triclinic Pt8PdCu2 (space group P-1, No. 2), Pd(Cu)⁰ center, 33-atom supercell, elemental reference states; HSE06 hybrid DFT (remark: doubtful: it includes the strain energy of another functional's geometry); E_f: 0.4 eV
cubic RhZnSn (space group F-43m, No. 216), Rh(Zn)⁰ center, 24-atom supercell, elemental reference states; HSE06 hybrid DFT (remark: doubtful: it includes the strain energy of another functional's geometry); E_f: 0.6 eV
tetragonal Ca2La2Ru (space group P4/mmm, No. 123), Ca(La)⁰ center, 30-atom supercell, elemental reference states; DFT (PBEsol); E_f: 0.1 eV
orthorhombic PdCu5Zn6 (space group Cmmm, No. 65), V(Zn)⁰ center (next to 6 Cu, 2 Pd and 4 Zn), 36-atom supercell, elemental reference states; r2SCAN+D3(BJ); E_f: 1.4 eV
rhombohedral Rb4MnBr6 (space group R-3c, No. 167), V(Rb)⁰ center (8-fold site), 44-atom supercell, elemental reference states; DFT (PBEsol); E_f: 3.5 eV
ScVO3 (space group Pnma), neutral V vacancy, 40-atom cell, from the pure elements; r2SCAN meta-GGA; E_f: 3.4 eV
monoclinic InHBr (space group C2/m, No. 12), In(i)⁰ center, 36-atom supercell, elemental reference states; HSE06 hybrid DFT (remark: doubtful: it includes the strain energy of another functional's geometry); E_f: 1.4 eV
tetragonal CaIr2Sn2 (space group P4/nmm, No. 129), Sn(Ir)⁰ center (5-fold site), 30-atom supercell, elemental reference states; DFT-LDA (remark: doubtful: it includes the strain energy of another functional's geometry); E_f: 0.3 eV
rhombohedral LaRhPd2Al4 (space group R-3m, No. 166), Al(Rh)⁰ center, 32-atom supercell, elemental reference states; SG4 (remark: doubtful: it includes the strain energy of another functional's geometry); E_f: 2.1 eV
orthorhombic YHfNi2Al4 (space group Amm2, No. 38), Al(Hf)⁰ center, 32-atom supercell, elemental reference states; HSE06 hybrid DFT (remark: doubtful: it includes the strain energy of another functional's geometry); E_f: 1.2 eV
orthorhombic Ti5NbAl6 (space group Immm, No. 71), V(Al)⁰ center (next to 4 Al, 1 Nb and 7 Ti), 36-atom supercell, elemental reference states; SevenNet-0 (machine-learned potential); E_f: 2.4 eV
rhombohedral PtNi2Sn4 (space group R-3m, No. 166), Pt(Sn)⁰ center (10-fold site), 28-atom supercell, elemental reference states; r2SCAN meta-GGA; E_f: 0.2 eV
monoclinic In8P3As2Sb3 (space group Cm, No. 8), V(In)⁰ center (site 3 of 8), 48-atom supercell, elemental reference states; DFT (PBEsol); E_f: 3.3 eV
cubic TiAuZn2 (space group Fm-3m, No. 225), Au(Zn)⁰ center, 32-atom supercell, elemental reference states; BLYP (remark: doubtful: it includes the strain energy of another functional's geometry); E_f: 0.1 eV
monoclinic CaSnO3 (space group P21/c, No. 14), V(O)⁰ center (next to 2 Ca and 2 Sn), 40-atom supercell, elemental reference states; r2SCAN meta-GGA (remark: doubtful: it includes the strain energy of another functional's geometry); E_f: 4.7 eV
hexagonal ZrRh6Ge4 (space group P-6m2, No. 187), C(i)⁰ center, 33-atom supercell, elemental reference states; HSE06 hybrid DFT (remark: doubtful: it includes the strain energy of another functional's geometry); E_f: 1.9 eV
hexagonal Nb2GaN (space group P63/mmc, No. 194), Ar(i)⁰ center, 32-atom supercell, elemental reference states; DFT (PBEsol); E_f: 7.4 eV
tetragonal Ga3Al2N2P3 (space group I-4m2, No. 119), Li(i)⁰ center, 50-atom supercell, elemental reference states; DFT (PBEsol); E_f: -0.6 eV
monoclinic NaCu2H2Se2O10 (space group C2/m, No. 12), V(O)⁰ center (site 1 of 4), 34-atom supercell, elemental reference states; DFT (PBEsol) (remark: doubtful); E_f: 2.8 eV
Hf2Co12P7 (space group P-6), neutral Co vacancy (site 1 of 4), 42-atom cell, from the pure elements; r2SCAN meta-GGA; E_f: 1.3 eV
In7GaAs5Sb3 (space group Pm), neutral As-on-Sb antisite (site 2 of 3), 32-atom cell, from the pure elements; optB88-vdW (remark: doubtful: it includes the strain energy of another functional's geometry); E_f: -0.4 eV
α-CaB2H8 (space group Fddd, No. 70), Ca(i)⁰ center, 44-atom supercell, elemental reference states; SevenNet-0 (machine-learned potential); E_f: -2.6 eV
Pt5TlP (space group P4/mmm), neutral N interstitial, 28-atom cell, from the pure elements; r2SCAN meta-GGA; E_f: 2.8 eV
hexagonal Ga3AlSe4 (space group P63mc, No. 186), V(Se)⁰ center (site 4 of 4), 48-atom supercell, elemental reference states; mBEEF (remark: doubtful: it includes the strain energy of another functional's geometry); E_f: 2.9 eV
orthorhombic ZrGaAl (space group Pnma, No. 62), Zr(i)⁰ center, 24-atom supercell, elemental reference states; r2SCAN meta-GGA; E_f: 6.4 eV
Si5C7 (space group Pm), neutral C vacancy (site 5 of 7), 24-atom cell, Si-rich; MACE-MPA-0 (machine-learned potential); E_f: 1.1 eV
monoclinic Bi2Sb2SeTe5 (space group C2/m, No. 12), Sb(Te)⁰ center (next to 3 Bi), 40-atom supercell, elemental reference states; r2SCAN+D3(BJ) (remark: doubtful: it includes the strain energy of another functional's geometry); E_f: 1.1 eV
triclinic Ca2NiTe4O10Cl2 (space group P-1, No. 2), V(Te)⁰ center (3-fold site), 38-atom supercell, elemental reference states; DFT (PBEsol) (remark: doubtful); E_f: 5.0 eV
LaZnGa3 (space group P-1), neutral Zn vacancy, 30-atom cell, from the pure elements; r2SCAN+SOC (remark: doubtful: it includes the strain energy of another functional's geometry); E_f: 0.4 eV
Al3N2P (space group Cm), neutral N vacancy (site 4 of 4), 36-atom cell, from the pure elements; DFT (PBEsol); E_f: 4.0 eV
monoclinic TeOSe (space group P21/m, No. 11), V(O)⁰ center, 24-atom supercell, elemental reference states; r2SCAN+D3(BJ) (remark: doubtful: the cell's symmetry or starting geometry may have kept it from a lower structure); E_f: 2.1 eV
tetragonal Ba2Au4In3Sb (space group P-4m2, No. 115), V(Au)⁰ center (site 1 of 3), 30-atom supercell, elemental reference states; DFT (PBEsol) (remark: doubtful: it relaxed to a cell whose proportions differ from the given one's by over 8%); E_f: 0.9 eV